Relaxed structures from a DFT study of interstitial Ti in MgZnSe2 (P-4m2)

They can include metastable forms and reference structures, such as a clean host or a free molecule. Learned potentials proposed many of the starting structures, and made any amorphous part.

A periodic cell (Mg12Se24TiZn12, charge +4), relaxed in r2SCAN+rVV10:
49
Lattice="-4.0806 -8.1612 -5.8158 4.0806 -8.1612 5.8158 -8.1612 4.0806 5.8158" pbc="T T T"
Zn -2.071 -10.199 -2.901
Zn -6.448 -6.157 -2.702
Zn -2.03 -6.135 -2.704
Se -2.121 -12.237 -1.563
Se -6.11 -8.206 -1.571
Se -6.019 -4.091 -1.587
Se -2.061 -8.192 -1.523
Se -2.007 -4.068 -1.538
Mg -0.233 -12.062 0.009
Mg -8.09 -8.189 0.015
Mg -4.109 -8.156 -0.009
Mg -0.066 -8.129 0.047
Mg -7.92 -4.267 0.01
Mg -4.016 -4.145 0.006
Mg -0.005 -4.128 0.025
Mg -0.183 -0.223 -0.03
Se 0.108 -14.31 1.415
Se -8.238 -2.024 1.423
Se -4.059 -10.191 1.521
Se -4.043 -6.158 1.55
Se -0.01 -6.12 1.541
Se -4.074 -2.055 1.459
Se 0.003 -2.106 1.545
Se -0.017 -10.159 1.561
Se -8.151 -6.184 1.587
Zn -6.116 -10.191 2.7
Zn -6.072 -5.781 2.699
Zn -2.055 -10.168 2.91
Zn 1.987 -10.202 2.929
Zn -1.997 -6.084 2.935
Zn 1.997 -6.106 2.903
Zn -2.056 -2.086 2.86
Zn -5.735 -2.049 3.146
Se 1.999 -8.15 4.239
Se -2.012 -8.147 4.26
Se -2.103 -4.062 4.274
Se -6.096 -0.002 4.336
Se -6.077 -12.143 4.4
Se -6.138 -8.258 4.416
Se -6.161 -4.069 4.353
Ti -6.107 -10.204 5.823
Mg 0.005 -8.161 5.781
Mg -3.906 -7.92 5.814
Mg -4.068 -4.045 5.835
Mg -0.074 -4.017 5.757
Se -0.006 -6.081 7.277
Se -4.096 -6.035 7.423
Se -4.114 -2.031 7.372
Zn -2.013 -6.447 8.502

A periodic cell (Mg12Se24TiZn12, charge +2, atomic moments summing to 1.6 μB), relaxed in r2SCAN+rVV10:
49
Lattice="-4.0806 -8.1612 -5.8158 4.0806 -8.1612 5.8158 -8.1612 4.0806 5.8158" pbc="T T T"
Zn -6.141 -6.18 -2.931
Zn -2.032 -5.829 -2.784
Zn -2.033 -10.463 -2.743
Se -5.947 -4.078 -1.674
Se -2.068 -8.153 -1.594
Se -6.155 -8.146 -1.506
Se -2.011 -3.901 -1.47
Se -2.08 -12.401 -1.443
Mg -7.902 -4.072 -0.192
Mg -4.132 -8.171 0.012
Mg -4.062 -4.055 0.032
Se -0.04 -10.187 1.44
Se 0.051 -14.357 1.515
Se -4.117 -10.204 1.541
Se -4.114 -6.115 1.497
Se -0.078 -6.09 1.476
Se -8.222 -6.042 1.53
Ti -10.205 -4.066 1.536
Se -8.206 -2.09 1.515
Se -4.1 -2.002 1.51
Se 0.047 -1.939 1.549
Zn -6.136 -10.157 2.943
Zn -2.044 -10.141 2.85
Zn -6.105 -6.077 2.92
Zn -2.091 -6.109 2.899
Zn -6.095 -2.056 2.922
Zn -2.098 -1.997 2.928
Se 1.836 -8.154 4.184
Se -2.045 -4.056 4.242
Se -2.117 -8.15 4.267
Se -6.153 -8.12 4.281
Se -6.109 -4.064 4.289
Se -6.128 -0.017 4.291
Se -6.119 -12.229 4.424
Mg 3.824 -8.155 5.612
Mg -8.149 -8.181 5.817
Mg -4.126 -8.128 5.811
Mg -0.122 -8.123 5.819
Mg -4.055 -4.059 5.805
Mg -0.083 -4.079 5.848
Mg -8.149 -4.046 5.776
Mg -4.113 -0.004 5.835
Mg -8.114 0.051 5.841
Se -4.058 -6.095 7.354
Se -0.027 -6.107 7.373
Se -4.086 -2.037 7.37
Zn -6.159 -6.07 8.595
Zn -6.187 -2.067 8.612
Zn -2.044 -6.139 8.771

A periodic cell (Mg12Se24TiZn12, atomic moments summing to 1.5 μB), relaxed in r2SCAN+rVV10 with forces of up to 0.11 eV/Å left:
49
Lattice="-4.0806 -8.1612 -5.8158 4.0806 -8.1612 5.8158 -8.1612 4.0806 5.8158" pbc="T T T"
Ti -3.604 -8.457 -2.948
Zn -2.073 -6.088 -2.898
Zn -6.265 -6.01 -2.927
Se -1.978 -12.049 -1.659
Se -6.045 -8.192 -1.65
Se -2.119 -4.041 -1.57
Se -6.211 -4.053 -1.489
Se -2.121 -7.783 -1.035
Mg -3.984 -12.16 -0.099
Mg -4.135 -4.082 -0.009
Mg -8.255 -4.187 0.116
Mg 0.032 -8.176 0.176
Mg -4.264 -8.022 0.283
Se -7.653 -6.331 1.321
Se -0.384 -2.152 1.3
Se -0.125 -14.33 1.5
Se -0.034 -10.285 1.549
Se -4.092 -10.199 1.538
Se -4.271 -2.024 1.497
Se 0.071 -6.08 1.584
Se -8.22 -2.092 1.563
Se -4.013 -5.969 1.697
Zn -9.761 -5.847 2.443
Zn -2.258 -2.185 2.807
Zn -6.102 -10.246 2.917
Zn -2.063 -10.195 2.932
Zn 2.007 -10.168 2.906
Zn -1.938 -6.085 2.959
Zn -6.225 -2.063 2.95
Zn -5.987 -6.146 3.087
Se 2.008 -8.099 4.221
Se -6.111 -12.289 4.271
Se -2.03 -8.152 4.289
Se -2.05 -4.053 4.345
Se -6.108 0.004 4.28
Se -6.085 -8.239 4.35
Se -6.18 -4.079 4.372
Mg -4.022 -0.171 5.719
Mg -8.214 -0.121 5.708
Mg -8.199 -8.184 5.754
Mg -4.038 -8.229 5.847
Mg 0.016 -8.151 5.797
Mg -4.097 -4.134 5.85
Se -4.118 -6.176 7.345
Se -0.057 -6.068 7.258
Se -4.049 -2.094 7.351
Zn -2.065 -6.124 8.674
Zn -6.067 -1.907 8.768
Mg -4.105 -4.148 11.508

A periodic cell (Mg12Se24TiZn12, atomic moments summing to 2.7 μB), relaxed in r2SCAN+rVV10 with forces of up to 0.10 eV/Å left:
49
Lattice="-4.0806 -8.1612 -5.8158 4.0806 -8.1612 5.8158 -8.1612 4.0806 5.8158" pbc="T T T"
Ti -3.724 -8.191 -2.938
Zn -6.271 -6.024 -2.94
Se -2.055 -12.196 -1.597
Se -6.082 -8.153 -1.553
Se -2.083 -4.148 -1.593
Se -6.191 -4.075 -1.48
Se -1.923 -8.141 -1.164
Mg -4.059 -12.215 -0.039
Mg -8.127 -8.164 0.021
Mg -4.093 -4.093 -0.034
Mg -8.242 -4.073 0.074
Mg -4.083 -8.159 0.173
Se -0.225 -14.23 1.402
Se -0.17 -2.123 1.353
Se -8.055 -6.139 1.528
Se 0.027 -6.073 1.546
Se -8.093 -2.008 1.529
Se -4.122 -2.039 1.49
Se -0.021 -10.273 1.571
Se -4.1 -10.247 1.567
Se -4.076 -6.064 1.572
Zn -10.107 -6.069 2.849
Zn -10.135 -2.117 2.845
Zn -2.114 -2.107 2.844
Zn -6.125 -10.215 2.933
Zn -2.062 -10.211 2.941
Zn 2.016 -10.245 2.924
Zn -2.015 -6.107 2.899
Zn -6.095 -2.031 2.93
Zn -6.076 -6.114 2.968
Se 1.989 -8.162 4.218
Se -6.129 -12.265 4.275
Se -6.102 -8.176 4.31
Se -2.041 -8.145 4.266
Se -6.095 -4.064 4.325
Se -2.037 -4.073 4.288
Se -6.073 0.013 4.293
Mg -8.197 -8.111 5.733
Mg -8.187 -0.089 5.692
Mg -4.053 -8.151 5.817
Mg -0.004 -8.159 5.788
Mg -4.05 -4.082 5.83
Mg -8.001 -4.101 5.998
Se -4.121 -6.123 7.343
Se -0.089 -6.112 7.289
Se -4.059 -2.04 7.344
Zn -2.086 -6.13 8.697
Zn -6.103 -2.01 8.722
Mg -4.128 -4.086 11.512

A periodic cell (Mg12Se24TiZn12, charge -2), relaxed in r2SCAN+rVV10:
49
Lattice="-4.0806 -8.1612 -5.8158 4.0806 -8.1612 5.8158 -8.1612 4.0806 5.8158" pbc="T T T"
Ti -3.925 -8.38 -2.93
Zn -6.39 -5.856 -2.911
Zn -2.237 -10.216 -2.771
Se -2.142 -4.049 -1.699
Se -1.932 -12.332 -1.477
Se -6.181 -7.856 -1.536
Se -6.047 -3.927 -1.505
Se -2.231 -7.435 -1.231
Mg -0.182 -3.967 -0.155
Mg -8.062 -4.114 -0.074
Mg -3.993 -12.338 0.046
Mg -8.188 -8.074 -0.036
Mg -0.12 -8.04 -0.015
Mg -3.97 -4.02 0.039
Mg 0.062 -12.256 0.09
Mg -4.223 -8.189 0.118
Se -0.689 -1.878 1.182
Se -0.048 -10.108 1.455
Se 0.018 -5.961 1.49
Se -8.114 -2.062 1.467
Se -0.298 -14.255 1.566
Se -4.054 -10.254 1.566
Se -8.1 -6.114 1.563
Se -4.085 -6.097 1.617
Se -4.061 -2.093 1.665
Zn -9.904 -3.629 1.977
Zn -6.102 -2.053 2.842
Zn -6.111 -10.204 2.884
Zn -2.008 -10.107 2.925
Zn -1.991 -6.142 2.879
Zn 1.963 -10.145 2.976
Zn -6.1 -6.097 2.953
Zn -0.782 -2.284 3.857
Se -6.052 -12.268 4.184
Se 2.054 -8.049 4.206
Se -6.102 -8.193 4.31
Se -1.956 -8.127 4.321
Se -6.207 -4.055 4.332
Se -6.184 0.017 4.301
Se -2.028 -4.246 4.424
Mg -8.062 -12.097 5.704
Mg -4.04 -8.177 5.798
Mg -4.138 -4.064 5.808
Mg 0.118 -8.327 5.891
Se -0.153 -6.203 7.311
Se -4.193 -6.115 7.299
Se -4.041 -1.99 7.272
Zn -6.1 -1.995 8.647
Zn -2.173 -6.171 8.664

A periodic cell (Mg12Se24TiZn12, charge -2, atomic moments summing to 1.5 μB), relaxed in r2SCAN+rVV10 with forces of up to 0.10 eV/Å left:
49
Lattice="-4.0806 -8.1612 -5.8158 4.0806 -8.1612 5.8158 -8.1612 4.0806 5.8158" pbc="T T T"
Ti -4.046 -8.244 -2.932
Zn -6.306 -5.949 -2.89
Zn -2.284 -10.118 -2.805
Se -2.163 -4.058 -1.745
Se -1.954 -12.26 -1.526
Se -6.043 -3.996 -1.503
Se -6.214 -7.928 -1.435
Se -2.137 -7.42 -1.209
Mg -0.213 -3.999 -0.186
Mg -8.072 -4.146 -0.06
Mg -8.251 -8.081 0.023
Mg -0.077 -8.036 0.024
Mg -3.949 -4.003 0.039
Mg -3.979 -12.329 0.058
Mg -4.135 -8.189 0.087
Se -0.775 -1.953 1.139
Se -0.269 -14.209 1.465
Se -0.041 -10.105 1.477
Se 0.02 -5.951 1.505
Se -8.135 -2.089 1.451
Se -4.053 -10.25 1.563
Se -8.146 -6.114 1.621
Se -4.084 -6.09 1.607
Se -4.109 -2.073 1.651
Zn -9.93 -3.59 2.051
Zn -6.134 -2.066 2.847
Zn -6.107 -10.21 2.894
Zn -2.01 -10.152 2.938
Zn -1.997 -6.139 2.884
Zn 1.983 -10.133 2.979
Zn -6.09 -6.096 2.954
Zn -0.731 -2.314 3.7
Se -6.055 -12.275 4.207
Se 2.054 -8.035 4.209
Se -6.088 -8.188 4.304
Se -1.969 -8.142 4.317
Se -6.183 -4.062 4.343
Se -6.196 0.004 4.301
Se -1.993 -4.218 4.415
Mg -8.076 -12.185 5.734
Mg -4.042 -8.178 5.812
Mg -8.115 -8.105 5.844
Mg -4.107 -4.055 5.804
Mg 0.105 -8.314 5.877
Se -0.096 -6.204 7.338
Se -4.157 -6.108 7.298
Se -4.044 -2.003 7.297
Zn -2.142 -6.174 8.673
Zn -6.11 -1.98 8.66

A periodic cell (Mg12Se24TiZn12, charge -4, atomic moments summing to 1.5 μB), relaxed in r2SCAN+rVV10:
49
Lattice="-4.0806 -8.1612 -5.8158 4.0806 -8.1612 5.8158 -8.1612 4.0806 5.8158" pbc="T T T"
Zn -6.193 -6.395 -3.08
Se -6.179 -4.311 -1.817
Se -2.122 -12.12 -1.546
Se -6.128 -8.279 -1.503
Se -1.98 -7.718 -1.527
Se -2.357 -3.796 -1.282
Mg -8.223 -4.794 -0.19
Mg -0.129 -12.223 -0.062
Mg -4.001 -8.102 -0.109
Mg -0.069 -8.14 0.007
Mg -0.244 -4.127 0.078
Mg -4.527 -3.993 0.101
Se -7.261 -2.586 0.894
Se -0.135 -14.324 1.331
Se -4.117 -10.156 1.426
Se -0.079 -10.194 1.526
Se -4.086 -6.118 1.544
Se -0.047 -6.159 1.629
Se 0.075 -2.116 1.572
Se -3.985 -2.063 1.681
Se -8.029 -6.378 1.84
Zn -9.962 -4.556 1.947
Zn -6.261 -10.034 2.691
Zn -9.906 -1.288 2.713
Zn -2.136 -10.246 2.928
Zn 2.011 -10.136 2.903
Zn -1.904 -2.162 2.929
Zn -5.997 -6.286 3.046
Zn -2.07 -6.195 2.994
Zn 2.022 -5.998 3.023
Zn -6.115 -2.338 2.987
Zn -5.187 1.839 3.768
Se -6.252 -12.026 4.04
Se 1.978 -8.11 4.304
Se -6.504 -0.367 4.263
Se -2.199 -8.218 4.359
Se -6.084 -4.281 4.447
Se -2.072 -4.16 4.394
Se -6.042 -8.329 4.483
Mg -4.308 0.187 5.675
Mg -0.083 -8.315 5.795
Mg 0.042 -4.164 5.844
Mg -8.144 3.907 5.777
Mg -4.075 -4.172 5.988
Ti -5.821 -10.586 6.202
Mg -4.115 -8.327 6.405
Se -4.238 -1.94 7.209
Se -0.109 -6.262 7.258
Se -4.03 -6.107 7.561

A periodic cell (Mg12Se24TiZn12, charge -3, atomic moments summing to 0.8 μB), relaxed in r2SCAN+rVV10 with forces of up to 0.11 eV/Å left:
49
Lattice="-4.0806 -8.1612 -5.8158 4.0806 -8.1612 5.8158 -8.1612 4.0806 5.8158" pbc="T T T"
Ti -3.988 -8.35 -2.913
Zn -6.422 -5.814 -2.89
Zn -2.259 -10.182 -2.776
Se -2.177 -4.051 -1.726
Se -1.919 -12.324 -1.483
Se -6.223 -7.797 -1.509
Se -6.082 -3.91 -1.445
Se -2.128 -7.398 -1.23
Mg -0.211 -4 -0.174
Mg -4 -12.275 0.01
Mg -4.146 -8.288 -0.014
Mg -8.201 -8.056 -0.02
Mg -0.088 -8.059 -0.012
Mg -8.135 -4.113 -0.035
Mg -12.068 -4.028 0.003
Mg 0.064 -12.259 0.095
Mg -3.966 -4.025 0.054
Se -0.757 -1.975 1.159
Se -0.042 -10.113 1.474
Se 0.049 -5.982 1.493
Se -8.124 -2.033 1.476
Se -0.354 -14.23 1.557
Se -4.027 -10.244 1.602
Se -4.065 -6.164 1.555
Se -8.097 -6.114 1.593
Se -4.082 -2.088 1.672
Zn -9.97 -3.568 1.986
Zn -1.993 -6.164 2.841
Zn -6.121 -2.042 2.839
Zn -6.106 -10.201 2.88
Zn -6.057 -6.103 2.918
Zn -1.992 -10.11 2.966
Zn 1.96 -10.122 3.009
Zn -0.828 -2.278 3.816
Se -6.07 -12.282 4.151
Se 2.115 -8.042 4.242
Se -6.087 -8.192 4.313
Se -1.92 -8.117 4.333
Se -6.18 -4.067 4.32
Se -6.196 0.022 4.302
Se -2.041 -4.285 4.395
Mg -4.013 -8.173 5.793
Mg -4.12 -4.071 5.799
Mg 0.165 -8.314 5.908
Se -0.158 -6.164 7.277
Se -4.207 -6.116 7.296
Se -4.036 -1.994 7.264
Zn -2.172 -6.182 8.634
Zn -6.09 -2.002 8.671

A periodic cell (Mg12Se24TiZn12, charge -1, atomic moments summing to 0.8 μB), relaxed in r2SCAN+rVV10 with forces of up to 0.11 eV/Å left:
49
Lattice="-4.0806 -8.1612 -5.8158 4.0806 -8.1612 5.8158 -8.1612 4.0806 5.8158" pbc="T T T"
Zn -6.39 -6.026 -2.965
Ti -3.579 -8.229 -2.907
Se -2.048 -4.274 -1.68
Se -2.019 -12.054 -1.615
Se -6.074 -8.198 -1.614
Se -6.159 -4.077 -1.534
Se -2.209 -8.01 -0.829
Mg -4.015 -12.164 -0.076
Mg -4.023 -4.151 -0.107
Mg -0.09 -4.135 -0.121
Mg -0.109 -12.268 0.003
Mg -8.164 -4.096 0.049
Mg 0 -8.148 0.229
Mg -4.343 -8.085 0.372
Se -7.723 -6.245 1.343
Se -7.809 -1.937 1.338
Se -0.213 -2.117 1.41
Se -0.335 -14.325 1.477
Se -4.11 -2.081 1.455
Se -4.176 -10.263 1.632
Se -0.019 -10.275 1.581
Se 0.068 -6.021 1.584
Se -4.075 -5.966 1.709
Zn -9.841 -2.713 2.325
Zn -9.758 -5.542 2.443
Zn -2.144 -2.183 2.832
Zn -2.072 -10.205 2.906
Zn -1.964 -6.063 2.908
Zn -6.166 -10.26 3.002
Zn 1.971 -10.312 3.021
Zn 2.048 -5.989 3.021
Zn -6.024 -2.03 2.953
Zn -6.047 -6.097 3.104
Se 1.979 -8.155 4.228
Se -2.017 -8.125 4.225
Se -6.146 -12.306 4.337
Se -6.095 0.021 4.296
Se -6.149 -8.199 4.378
Se -2.085 -4.064 4.364
Se -6.214 -4.026 4.388
Mg 3.996 -8.193 5.745
Mg -0.011 -8.168 5.798
Mg -4.032 -8.055 5.756
Mg -4.041 -0.114 5.765
Mg -4.132 -4.072 5.878
Se -0.189 -6.088 7.248
Se -4.185 -6.11 7.365
Se -4.084 -2.046 7.393
Zn -2.143 -6.116 8.688

A periodic cell (Mg12Se24TiZn12, charge -1, atomic moments summing to 2.1 μB), relaxed in r2SCAN+rVV10:
49
Lattice="-4.0806 -8.1612 -5.8158 4.0806 -8.1612 5.8158 -8.1612 4.0806 5.8158" pbc="T T T"
Zn -6.266 -6.053 -2.966
Ti -3.786 -8.215 -2.756
Se -2.041 -11.989 -1.679
Se -2.064 -4.299 -1.715
Se -6.112 -4.079 -1.556
Se -6.19 -8.172 -1.543
Se -2.138 -8.024 -0.857
Mg -4.004 -12.161 -0.095
Mg -0.131 -12.222 -0.062
Mg -0.122 -4.151 -0.145
Mg -3.998 -4.131 -0.103
Mg -8.117 -4.103 -0.001
Mg 0.054 -8.141 0.23
Mg -4.304 -8.112 0.323
Se -0.227 -14.294 1.399
Se -7.845 -6.199 1.414
Se -0.183 -2.122 1.37
Se -7.879 -2 1.407
Se -4.079 -2.065 1.463
Se -4.161 -10.265 1.62
Se -0.006 -10.27 1.566
Se 0.053 -6.018 1.585
Se -4.096 -5.987 1.668
Zn -9.91 -5.481 2.418
Zn -9.88 -2.863 2.392
Zn -2.057 -10.19 2.895
Zn -1.99 -6.08 2.904
Zn -2.102 -2.131 2.862
Zn -6.15 -10.251 3.009
Zn 1.996 -10.328 3.005
Zn 2.041 -5.973 3.028
Zn -6.005 -2.036 2.952
Zn -6.057 -6.093 3.078
Se 1.96 -8.157 4.203
Se -2.044 -8.133 4.25
Se -6.138 -12.301 4.348
Se -2.068 -4.065 4.34
Se -6.112 0.015 4.294
Se -6.14 -8.185 4.368
Se -6.164 -4.032 4.388
Mg 3.965 -8.201 5.73
Mg -0.012 -8.157 5.793
Mg -4.054 -8.101 5.802
Mg -4.119 -0.089 5.846
Mg -4.092 -4.08 5.881
Se -0.097 -6.081 7.262
Se -4.132 -6.119 7.373
Se -4.081 -2.061 7.415
Zn -2.075 -6.114 8.694

A periodic cell (Mg12Se24TiZn12, charge +1, atomic moments summing to 2.3 μB), relaxed in r2SCAN+rVV10:
49
Lattice="-4.0806 -8.1612 -5.8158 4.0806 -8.1612 5.8158 -8.1612 4.0806 5.8158" pbc="T T T"
Zn -6.129 -6.177 -2.946
Zn -2.045 -10.358 -2.765
Zn -2.046 -5.943 -2.78
Se -5.97 -4.076 -1.668
Se -2.08 -12.34 -1.486
Se -2.079 -8.155 -1.484
Se -6.149 -8.146 -1.508
Se -2.024 -3.957 -1.511
Mg -7.92 -4.071 -0.164
Mg -4.136 -8.162 0.035
Mg -8.183 -8.149 0.019
Mg -4.063 -4.058 0.015
Se -0.035 -10.199 1.44
Se 0 -14.355 1.476
Se -8.171 -6.051 1.508
Se -4.108 -6.1 1.515
Se -0.063 -6.076 1.484
Ti -10.209 -4.07 1.547
Se -8.167 -2.082 1.495
Se -4.094 -2.01 1.508
Se -0.01 -1.962 1.513
Se -4.125 -10.206 1.551
Zn -2.042 -10.148 2.848
Zn -6.117 -6.074 2.92
Zn -2.076 -6.097 2.903
Zn -6.11 -2.053 2.905
Zn -2.077 -1.999 2.916
Zn -6.137 -10.182 2.971
Se 1.851 -8.152 4.168
Se -6.143 -8.123 4.289
Se -2.105 -8.147 4.261
Se -6.112 -4.058 4.303
Se -2.047 -4.053 4.262
Se -6.125 -0.013 4.294
Se -6.124 -12.232 4.416
Mg 3.831 -8.17 5.631
Mg -8.165 -8.193 5.803
Mg -4.111 -8.143 5.819
Mg -0.103 -8.13 5.814
Mg -4.062 -4.058 5.816
Mg -0.06 -4.073 5.84
Mg -8.156 -4.043 5.795
Mg -8.139 0.054 5.819
Se -4.059 -6.099 7.354
Se -0.032 -6.108 7.362
Se -4.077 -2.029 7.369
Zn -6.163 -6.094 8.603
Zn -6.174 -2.038 8.624
Zn -2.044 -6.117 8.786

A periodic cell (Mg12Se24TiZn12, charge +3, atomic moments summing to 0.9 μB), relaxed in r2SCAN+rVV10 with forces of up to 0.15 eV/Å left:
49
Lattice="-4.0806 -8.1612 -5.8158 4.0806 -8.1612 5.8158 -8.1612 4.0806 5.8158" pbc="T T T"
Zn -2.063 -10.205 -2.901
Zn -6.326 -6.144 -2.769
Zn -2.032 -6.13 -2.732
Se -2.104 -12.239 -1.551
Se -6.11 -8.197 -1.565
Se -6.039 -4.081 -1.57
Se -2.053 -8.187 -1.521
Se -2.018 -4.067 -1.527
Mg -0.182 -12.095 0.007
Mg -8.114 -8.181 -0.004
Mg -4.101 -8.158 -0.008
Mg -0.046 -8.135 0.038
Mg -7.969 -4.231 0.012
Mg -4.037 -4.124 0.012
Mg -0.002 -4.114 0.022
Mg -0.142 -0.174 -0.022
Se 0.044 -14.301 1.472
Se -4.062 -10.195 1.519
Se -4.052 -6.15 1.542
Se -0.003 -6.118 1.537
Se 0.001 -2.09 1.542
Se -8.181 -2.034 1.483
Se -4.082 -2.047 1.478
Se -0.01 -10.164 1.554
Se -8.157 -6.18 1.571
Zn -6.118 -10.195 2.73
Zn -6.084 -5.901 2.765
Zn -2.048 -10.173 2.907
Zn 2.001 -10.198 2.929
Zn -2.007 -6.096 2.923
Zn 2.012 -6.109 2.906
Zn -2.056 -2.081 2.87
Zn -5.87 -2.054 3.062
Se -6.082 -12.21 4.342
Se -2.018 -8.149 4.267
Se 2.005 -8.15 4.257
Se -6.156 -4.079 4.332
Se -2.088 -4.071 4.277
Se -6.111 -0.004 4.314
Se -6.127 -8.195 4.358
Ti -6.11 -10.203 5.819
Mg -0.001 -8.158 5.794
Mg -3.931 -7.979 5.831
Mg -4.075 -4.048 5.822
Mg -0.058 -4.039 5.773
Se 0.004 -6.09 7.3
Se -4.096 -6.045 7.402
Se -4.108 -2.027 7.356
Zn -2.02 -6.335 8.572

A periodic cell (Mg12Se24TiZn12, charge +3, atomic moments summing to 0.9 μB), relaxed in r2SCAN+rVV10 with forces of up to 0.15 eV/Å left:
49
Lattice="-4.0806 -8.1612 -5.8158 4.0806 -8.1612 5.8158 -8.1612 4.0806 5.8158" pbc="T T T"
Zn -6.009 -6.157 -2.858
Se -6.184 -8.214 -1.576
Se -2.02 -12.243 -1.517
Se -2.028 -8.21 -1.528
Se -5.97 -3.992 -1.465
Se -2.126 -4.026 -1.532
Mg -4.119 -8.23 -0.101
Mg 0 -12.303 0.012
Mg -8.156 -4.071 0.027
Mg -0.003 -0.057 0.015
Mg -4.016 -4.46 0.234
Se -4.065 -2.082 1.271
Se 0.006 -14.323 1.522
Se -4.256 -10.224 1.467
Se -8.122 -6.142 1.486
Se -0.001 -6.137 1.485
Se 0.041 -2.085 1.502
Se -8.175 -2.04 1.547
Se 0.021 -10.207 1.634
Se -4.057 -6.411 1.686
Zn -2.314 -10.211 2.74
Zn -1.981 -2.058 2.825
Zn -6.175 -6.181 2.948
Zn -1.955 -6.157 2.908
Zn -10.149 -6.148 2.867
Zn 1.997 -6.062 2.875
Zn -10.218 -2.143 2.872
Zn -6.141 -2.086 2.872
Zn -6.222 -10.211 2.986
Se -6.087 -4.107 4.247
Se -2.056 -4.092 4.202
Se -6.097 -0.056 4.237
Se -6.126 -12.234 4.343
Ti 0.028 -10.231 4.264
Se -1.887 -8.285 4.332
Se 1.94 -8.254 4.316
Se -6.119 -8.181 4.345
Mg -0.022 -4.061 5.723
Mg -4.056 -8.236 5.788
Mg -8.128 -4.062 5.765
Mg -4.056 -4.043 5.765
Mg -4.104 -0.054 5.839
Mg -8.121 -0.005 5.778
Mg 0.03 -7.853 6.087
Se -3.876 -6.134 7.231
Se -4.123 -2.092 7.383
Se 0.072 -5.881 7.516
Zn -5.775 -6.123 8.585
Zn -1.988 -6.107 8.838

A periodic cell (Mg12Se24TiZn12, charge +3, atomic moments summing to 0.9 μB), relaxed in r2SCAN+rVV10:
49
Lattice="-4.0806 -8.1612 -5.8158 4.0806 -8.1612 5.8158 -8.1612 4.0806 5.8158" pbc="T T T"
Zn -2.067 -6.224 -2.907
Zn -2.139 -10.191 -2.843
Zn -6.133 -6.169 -2.82
Se -1.83 -4.116 -1.68
Se -2.058 -12.252 -1.561
Se -6.134 -8.221 -1.514
Se -2.069 -8.179 -1.48
Se -6.13 -4.099 -1.289
Mg -8.472 -4.111 -0.227
Mg -3.785 -4.107 -0.216
Mg -4.065 -12.253 0.011
Mg -4.123 -8.226 0.026
Mg -8.109 -8.149 0.036
Mg -0.112 -12.275 0.061
Mg -0.083 -8.224 0.073
Mg 0.021 -4.088 0.061
Se -0.051 -6.152 1.513
Se -4.183 -6.047 1.524
Se -8.077 -2.189 1.526
Se -4.176 -2.164 1.525
Se -0.033 -2.031 1.529
Se -0.036 -14.291 1.599
Se -0.05 -10.253 1.585
Se -4.094 -10.236 1.587
Se -8.104 -6.022 1.556
Ti -6.133 -4.107 1.654
Zn -6.203 -10.266 2.811
Zn 1.964 -6.155 2.93
Zn -2.028 -6.106 2.943
Zn -2.015 -2.099 2.948
Zn -2.071 -10.184 2.978
Zn -6.133 -6.537 3.011
Zn -6.115 -1.719 3.058
Se -6.382 -12.26 4.197
Se -6.155 -4.103 4.182
Se 1.93 -8.188 4.305
Se -2.097 -8.141 4.294
Se -2.046 -4.101 4.306
Se -6.18 -8.379 4.413
Se -6.094 0.187 4.375
Mg -4.076 -8.206 5.835
Mg -0.081 -8.14 5.837
Mg -4.05 -4.068 5.821
Mg 3.921 -8.14 5.858
Se -4.144 -6.136 7.268
Se -4.185 -2.031 7.316
Se 0.017 -6.118 7.392
Zn -2.099 -6.078 8.601
Zn -6.132 -6.081 8.695

A periodic cell (Mg12Se24TiZn12, atomic moments summing to 1.6 μB), relaxed in r2SCAN+rVV10 with forces of up to 0.13 eV/Å left:
49
Lattice="-4.0806 -8.1612 -5.8158 4.0806 -8.1612 5.8158 -8.1612 4.0806 5.8158" pbc="T T T"
Zn -6.437 -6.15 -3.113
Ti -4.29 -6.128 -1.783
Se -2.067 -12.257 -1.601
Se -2.133 -8.147 -1.618
Se -2.151 -4.094 -1.582
Se -5.986 -3.963 -1.398
Se -5.99 -8.306 -1.35
Mg -8.124 -4.078 -0.059
Mg -0.061 -4.087 -0.085
Mg -3.996 -8.437 0.163
Mg -4.033 -3.824 0.172
Se -4.091 -6.131 1.31
Se 0.204 -14.247 1.351
Se -0.053 -10.178 1.406
Se -0.005 -6.137 1.41
Se -0.014 -2.054 1.441
Se -7.974 -2.013 1.437
Se -8.183 -6.112 1.465
Se -4.047 -10.425 1.626
Se -3.963 -1.843 1.645
Zn -9.989 -2.018 2.692
Zn 1.928 -10.19 2.848
Zn -10.237 -6.142 2.826
Zn -6.11 -6.124 2.765
Zn -2.052 -6.138 2.753
Zn -6.154 -10.256 2.89
Zn -1.973 -10.227 2.922
Zn -6.029 -2.008 2.929
Zn -1.908 -2.043 2.974
Se 2.003 -8.16 4.242
Se -6.103 -8.147 4.164
Se -2.085 -8.131 4.168
Se -2.095 -4.15 4.189
Se -6.114 -4.108 4.197
Se -6.122 -12.284 4.271
Se -6.127 0.016 4.301
Mg -0.071 -8.168 5.707
Mg -8.142 -8.135 5.696
Mg -4.093 -8.137 5.729
Mg -8.194 -4.073 5.677
Mg -0.056 -4.113 5.698
Mg -4.1 -4.125 5.771
Mg -4.053 -0.029 5.809
Se -0.279 -6.139 7.178
Se -4.188 -6.151 7.314
Se -4.094 -2.091 7.302
Zn -2.175 -6.14 8.699
Zn -6.148 -2.06 8.656
Mg -4.095 -4.078 11.578
